Simulation summary

r²SCAN gives the C-H pair (C off-centre on a vacant Ni site and interstitial H) in NiSi (Pnma) (MnP type structure, 96-site supercell, 3.95 Å apart, sharing no host neighbours, C beside 4 Si and 1 Ni, H beside 3 Ni and 1 Si) a change in total relaxation volume on association of the two defects of 0.1 Å3, a largest shift in position of any host atom of 0.58 Å, a QTAIM atomic charge q(C) of -2.60 e, a nearest C–Si separation of 1.88 Å, an offset Δr(C) from the lattice site of 0.94 Å and a QTAIM atomic charge q(H) of -0.22 e. r²SCAN gives the F_Mo–H_i pair (with F off-center) in Mo (molybdenum) (Im-3m) (108-site cell, pair separation 2.37 Å, no common host neighbours, F with 5 and H with 3 Mo neighbours) a change in total relaxation volume on association of the two defects of -1.8 Å3, a largest shift in position of any host atom of 0.09 Å, a QTAIM atomic charge q(F) of -0.79 e, a nearest F–Mo separation of 2.16 Å, an offset Δr(F) from the lattice site of 1.08 Å and a QTAIM atomic charge q(H) of -0.40 e.